{"formula": "Ga6As2SbP3", "sg": "Cm", "xc": "PBEsol", "V/N [Å³/atom]": 22.2}
{"formula": "TiNiCuZn", "sg": "P4mm", "case": "(110) surface, 8.6 Å film", "xc": "r2SCAN+rVV10", "remark": "doubtful: it includes the strain energy of another functional's geometry", "surface energy [J/m2]": 1.77}